Calculated properties

[WC] LiB2C4 (Amm2, no. 38): density of states within about 0.4 eV of the Fermi level = 0.208 states/eV per atom
[DFT (r2SCAN)] LaFe4P12 (Im-3): density of states within about 0.4 eV of the Fermi level = 0.298 states/eV per atom
[PBE+D3(BJ)] SnReS4 (P-6m2, no. 187), neutral tin monovacancy, supercell of 24 atoms: density of states within about 0.4 eV of the Fermi level = 0.554 states/eV per atom
[DFT-PBE] ZrTaC2 (P4/mmm, no. 123), neutral carbon monovacancy (next to 2 Ta and 4 Zr), biaxially strained by -1.6% in the (001) plane, cell of 32 atoms (remark: doubtful): density of states within about 0.4 eV of the Fermi level = 0.273 states/eV per atom